[DFT (PBEsol)] MgHfO3 (R3c): theoretical density = 7.349 g/cm³, mean nearest-neighbor separation = 2.032 angstrom, lattice parameter a = 5.263 angstrom, unit-cell edge length c = 14.18 angstrom, average distance from the Hf site to its 6 nearest neighbors = 2.093 angstrom